- CuAu-type GaInAs2: PET-OMAD-S (machine-learned potential) cell volume per atom 25.4 A^3/atom